Calculated properties

| formula | space group | case | functional | remark | work function [eV] | lab value |
|---|---|---|---|---|---|---|
| TiNb2Mo3 | Amm2 | (010) surface, 6.8 Å film | AM05 | - | 4.25 | - |
| BaLaPd2Ga2 | - | (11-20) film, about 9 Å thick | r²SCAN | - | 2.87 | - |
| Co2Ni | I41/amd | (001) surface, 10.3 Å film | PBEsol | - | 4.81 | - |
| MnSbTe | P21/c | (001) surface, 11.8 Å film | PBEsol | - | 4.64 | - |
| Ti | R-3m | (11-20) surface, 5.8 Å film | MS1 | - | 3.23 | Ti (P63/mmc): work function 4.3 eV (typical literature value) |
| orthorhombic HfZrVN₃ | Imm2 | (010) slab, 6.7 Å film | r²SCAN | - | 2.18 | - |
| tetragonal PtIn₄ | P4/nbm | (101) slab, 8.5 Å film | v2-sregTM | - | 4.24 | - |
| rhombohedral SrAu₃ | R3̄m | (101̄0) slab, 12.1 Å film | r²SCAN | - | 3.75 | - |
| Y5GeTe4 | I4/m | (001) surface, 12.0 Å film | HSEsol | - | 3.01 | - |
| tetragonal Zn₂In₃ | P4/mbm | (100) slab, 10.8 Å film | vdW-DF3-opt2 | - | 4.27 | - |
| cubic hafnium dodecaboride | Fm3̄m | (001) slab, 3.7 Å film | LDA | - | 6.11 | - |
| L12 Ni3Fe | Pm-3m | (311) surface, 6.3 Å film | r²SCAN | - | 4.40 | - |
| V₂MnPd₈ | - | thin (100)-oriented layer, about 13 Å thick (on the ordered crystal's own axes) | PBEsol | doubtful | 4.21 | - |
| SrMgAg₂Ga₂ | - | thin (101̄0)-oriented layer, about 12 Å thick | PBEsol | - | 4.20 | - |
| tetragonal HfNiGe₂ | P4/nmm | (100) slab, 9.5 Å film | BLYP | - | 3.99 | - |
| Heusler ZrNi₂Ga | - | (110) slab, 10.7 Å film | r²SCAN | - | 3.89 | - |
| hexagonal MnCo₃ | P6̄m2 | (112̄0) slab, 6.1 Å film | r²SCAN | - | 4.16 | - |
| manganese aluminum | - | thin (100)-oriented layer, about 8 Å thick (on the ordered crystal's own axes), with Sn for the outermost Al | MS-PBEl | - | 4.23 | - |
| ZrPt5Zn4 | P4/mmm | (110) surface, 8.2 Å film | r²SCAN | - | 4.45 | - |
| orthorhombic iron diantimonide | Pnnm | (001) slab, 7.8 Å film | r²SCAN | doubtful | 4.38 | - |
| PtNi₂ | - | thin (001)-oriented layer, about 11 Å thick, with Cu for the outermost Ni | HSE12s | doubtful: the cells may be in different spin or electronic states, so their differences needn't come from the stated change | 5.10 | - |
| Zr₃Sn | - | thin (001)-oriented layer, about 10 Å thick, with Al for the outermost Sn | MGGAC | - | 4.15 | - |
| Mo5Al3 | I4/mcm | (001) surface, 8.8 Å film | r²SCAN | - | 4.37 | - |
| hexagonal LiSrP | P6̄m2 | (112̄0) slab, 4.2 Å film | PBEsol | doubtful | 2.12 | - |